Calculated properties

Q: What does LDA give for hexagonal SnNb2 in No. 194 (remark: doubtful: it includes the strain energy of another functional's geometry)?
A: The formation energy is 0.0 eV per atom.

Q: What does LDA give for monoclinic BiScSe3 in No. 11 (remark: doubtful: it includes the strain energy of another functional's geometry)?
A: The formation energy is -1.0 eV per atom.

Task: estimate the SevenNet-l3i5 (machine-learned potential) result for Ca2Ni2Cu in Immm.
Answer: formation energy -0.2 eV per atom

Q: What does PET-OMat-S (machine-learned potential) give for orthorhombic Ru6NbSi5 in No. 65?
A: The formation energy is -0.5 eV per atom.